Q: What does ωB97M-V/SMD//B3LYP-D4 give for the first transition state for hydrolysis of the Ga-As bond of the GaAs cluster model Ga(OH)2(H2O)-AsH2 in aqueous solution (no further explicit waters, etchant at 1 mol/L, hydrolysis; at this point: 2 H transfers)?
A: The Wiberg bond index of the Ga–As bond to the leaving group is 0.77, the IAO partial charge of the central Ga is 1.14 e and the leaving-arsenic IAO charge is 0.05 e.